Simulation summary

PET-OMat-S+D3(BJ) (machine-learned potential) run on AlZnSbTe in No. 8 finished: G_VRH = 25.79 GPa, E_VRH = 66.04 GPa, Voigt-Reuss-Hill Poisson ratio ν_VRH = 0.281, isotropic aggregate V_P = 4.132 km s⁻¹, polycrystalline transverse sound velocity = 2.282 km s⁻¹, θ_D from elastic constants = 247.4 K
r2SCAN+D3(BJ) run on MoTi3S4Se2Te2 in No. 8 finished: max. atomic spin moment m_s = 0.979 μ_B, ΔE_mix vs. Pm Mo2S2SeTe and Pm Ti2S2SeTe = 33.23 meV/atom